excess fluorine atom in a-Ru80P20, averaged over cells | r²SCAN (remark: not checked against measurements; a most stable site has a host atom moved to another place, and a lower one may have been missed; leaves out a cell with no converged saddle; a learned potential made the glass) | zero-point correction to the activation energy of diffusion 0.00 eV
gas-phase Hhfac-elimination reaction Rh(hfac)(CO)2 + HI → RhI(CO)2 + Hhfac, Hhfac: hexafluoroacetylacetone (enol), hfac: hexafluoroacetylacetonate | ωB97X-D3(BJ) | activation entropy at 298 K and 1 bar (from separated reactants, singlet path) -125.5 J/(mol K) | zero-point contribution to the activation enthalpy (from separated reactants, singlet path) -1.4 kJ/mol
a-In-Ga-O (cation ratio In:Ga = 1:2), Ga atom (bonded to 5 O; to 4 O without the defect; 2.35 Å from the defect) at interstitial H (charge -1; as a hydroxyl; nearest metals Ga at 2.4 Å, Ga at 2.6 Å, In at 2.7 Å, Ga at 2.9 Å and In at 2.9 Å) | LAK on r2SCAN geometries (remark: such values missed their lab check; a learned potential made the glass; metals trap two of the electrons, and in HSE06 such forms are almost never as stable as charge +1; includes a lasting rearrangement of the glass) | quadrupole coupling C_Q of ⁷¹Ga 19.0 MHz
C at the Σ3 (112)[1-10] symmetric tilt grain boundary of bcc W, solute concentration at the boundary of 1 atom/0.74 nm² | GGA-PBEsol (remark: only its sign in r2SCAN was checked against measurements) | Rice-Wang change in the work of separation per solute atom (negative if embrittling) (solute left where the cleavage finds it) -0.15 eV
α-quartz germanium dioxide [P3121], aluminum-on-germanium substitution (Al_{Ge}), charge 0, spin 1/2, about C1 symmetry, nucleus: Ge with 4 O at 1.71 to 1.75 Å, 3.48 Å from the atom with the most spin | HSE (remark: HSE06, which gave the structure, may spread the hole too far; the isotropic part lacks core polarization) | isotropic ⁷³Ge hyperfine coupling a 0.84 MHz | axial ⁷³Ge hyperfine coupling b (A∥ = a + 2b) -0.06 MHz
the gas-phase dissociative ionization e⁻ + ScCl3(PMe3) → ScCl2(PMe3) + Cl⁺ + 2 e⁻ | ωB97M-V//ωB97X-D3(BJ) (remark: not checked against measurements) | thermochemical threshold energy at 0 K 18.33 eV
C-type scandium oxide, interstitial gallium diffusion, path: the lowest for long-range travel, charge +3 | HSE (remark: not checked against measurements) | lowest principal value of the saddle's elastic dipole less the ground state's orientation average (positive if it expands the crystal) -1.7 eV | middle principal value of the saddle's elastic dipole less the ground state's orientation average (positive if it expands the crystal) 10.2 eV | highest principal value of the saddle's elastic dipole less the ground state's orientation average (positive if it expands the crystal) 13.5 eV
amorphous oxide with a metal composition of In:Ga:Zn = 1:4:1, O atom (neighbours Ga at 1.84 Å (which has 4 O), Ga at 1.89 Å (4 O), Ga at 1.90 Å (4 O)), pristine, quenched model 8, 1 eV broadening, energies calibrated against the measured ZnO peak | r2SCAN with a full core hole (remark: such values missed their lab check; a learned potential made the glass) | onset of the O K-edge absorption (where the cross-section reaches 0.25 Mb) 533.16 eV | centroid of the O K-edge absorption (over 528 to 548 eV) 538.69 eV | peak energy of the O K-edge absorption (1st of 2 peaks) 534.8 eV | peak energy of the O K-edge absorption (2nd of 2 peaks) 538.2 eV